First-principles data

ωB97M-V//r²SCAN+rVV10 predicts that the reaction O-Hf(C5H5)(NMe2)2* + H → O-Hf(C5H5)(NMe2)* + HNMe2 (ligand's removal by a hydrogen atom; following O-H* + HfCp(NMe2)3 → O-Hf(C5H5)(NMe2)2* + HNMe2; the grafted Hf is bonded to one O of the surface) on α-cristobalite SiO2(101) with 4.9 single silanols per nm² (1.63 nm² cell) (remark: not checked against measurements; the surface has already gained unpaired spins) has an activation barrier (from the adsorbed state) of 0.24 eV.